Computed values

Task: estimate the BEEF-vdW result for ScRh₂Si₂ in Fmmm.
Answer: mean density of states in a window of roughly ±0.4 eV centred on E_F 0.461 states/eV per atom

Q: What does HSE give for MgCd₂HgSSe₃ in Pm?
A: The mean separation ⟨d⟩ between cadmium and its 4 closest neighbors is 2.630 angstrom and the mean separation ⟨d⟩ between magnesium and its 4 closest neighbors is 2.563 angstrom.